Computed values

CsScGeBr6 (P312), (11-20) surface, 14.0 Å film
functional: GGA-PBEsol
electron affinity: 3.63 eV

AgPt2 (P-3m1)
functional: GGA-PBEsol
density of states within about 0.2 eV of the Fermi level: 1.025 states/eV per atom
mean Fermi velocity: 4.484 10⁵ m/s

MoKCs2Br4Cl2 (I4/mmm)
functional: GGA-PBEsol
remark: doubtful
mean electron effective mass: 1.55 electron masses

Ni8Co4Y (C2/m)
functional: PBEsol+DMFT
largest lasting moment of a d shell in the paramagnet: 0.857 μB
largest instantaneous moment of a d shell: 1.596 μB